First-principles data

| Compound | Space group | Case | Functional | Remark | Result | lab value |
|---|---|---|---|---|---|---|
| Cd5Hg2STe6 | Cm | +2.4% biaxial strain in the (001) plane | AM05 | doubtful: the gap is so narrow that the bands may be crossed or inverted | calculated bandgap energy 0.09 eV | - |
| pyrochlore lanthanum stannate | - | -3% uniaxial strain along [001] | r2SCAN | - | calculated lowest direct band-gap energy E_dir 3.422 eV | unstrained La2Sn2O7 (pyrochlore, Fd-3m): band gap = 4.3 eV |
| InAlBSb3 | Cm | Cm order with 57% unlike pairs | PET-OMat-S (machine-learned potential) | - | ΔE relative to the Cm ordered structure (71% unlike pairs) 7.082 meV atom⁻¹ | - |
| TiSeS4 | P2/m | -3.6% biaxial strain in the (100) plane | HSE06+D3 | - | calculated bandgap energy 1.01 eV | - |
| Al2S2Se | I41md | - | PBEsol | - | ΔEf -0.98 eV/atom | - |
| FeZn6 | Fm-3m | - | r2SCAN | - | magnetic moment per atom 0.20 Bohr magnetons per atom | - |
| Zn3SSe2 | P3m1 | - | HSE12 | - | calculated lowest direct band-gap energy E_dir 2.852 eV | - |
| BaNbP2 | R-3m | - | r2SCAN | - | unit-cell edge length a 3.799 Å; c-axis lattice parameter 21.68 Å; crystallographic density Dx 5.371 g cm⁻³; avg. NN distance rNN 2.728 Å | - |
| Bi2SbTe3 | P-3m1 | - | vdW-DF3-opt1 | - | ΔEf -0.19 eV/atom | - |
| CaSnZn2O4 | Pmm2 | - | WC | - | mh* (harmonic average over directions) 3.106 mₑ | - |
| Zr3Si3N8 | R3 | - | PET-OMat-S (machine-learned potential) | - | V/N 12.0 Å^3/atom | - |
| Ni5Cu4Sn2Sb | P3m1 | - | MACE-MPA-0 (machine-learned potential) | without LO-TO splitting | highest optical phonon frequency at Γ 205 cm^-1 | - |